Calculated properties

| Formula | Symmetry | System | Theory | Average volume per atom [Å^3/atom] |
|---|---|---|---|---|
| lanthanum gold silicide (La3Au5Si2) | Cm | - | DFT-r2SCAN | 23.2 |
| hafnium tantalum molybdenum selenide (HfTaMoSe6) | P3 | - | r2SCAN+rVV10 | 23.6 |
| ZrRhSbSe5 | C2/m | - | r2SCAN+rVV10 | 24.0 |
| manganese hafnium tantalum nitride (MnHf2TaN5) | Cmc21 | - | DFT-r2SCAN | 12.6 |
| AgAsSe3 | Pc | no spin | r2SCAN+rVV10 | 27.7 |
| ScSi3 | I4/mmm | - | DFT-r2SCAN | 15.7 |
| YGaMoO6 | P-6c2 | - | DFT-r2SCAN | 12.2 |
| Ti4O3N2 | C2/m | - | DFT-r2SCAN | 9.7 |
| manganese aluminum germanide (Mn2AlGe) | I4/mmm | - | DFT-r2SCAN | 13.8 |
| manganese aluminum tin silicide (Mn3Al2Sn5Si4) | P4/mmm | - | DFT-r2SCAN | 18.0 |
| Sn2GeAs4 | P1 | - | r2SCAN+rVV10 | 22.7 |
| AsTe | P21/c | - | r2SCAN+rVV10 | 31.1 |
| lanthanum tin silicide (LaSn3Si3) | Cmc21 | - | DFT-r2SCAN | 24.2 |
| CdBaPF | R-3m | - | DFT-r2SCAN | 23.5 |
| Na15Co7O43C14 | P-1 | - | r2SCAN+U | 10.7 |
| tantalum molybdenum manganese silicide (TaMoMn3Si) | P63mc | - | DFT-r2SCAN | 13.1 |